Simulation summary

Calculations on the gas-phase dissociative ionization e⁻ + Mo(C6H6)(CO) → Mo(C6H6) + CO⁺ + 2 e⁻ with B2GP-PLYP-D3(BJ)//ωB97X-D3(BJ) (remark: not checked against measurements) yield an E_th (thermochemical, 0 K) of 16.17 eV.
Calculations on the gas-phase dissociative ionization e⁻ + Mn(iPr-amd) → Mn + iPr-amd⁺ (rearranged) + 2 e⁻ (iPr-amd: N,N'-diisopropylacetamidinato) with ωB97M-V//ωB97X-D3(BJ) (remark: not checked against measurements) yield an E_th (thermochemical, 0 K) of 8.06 eV.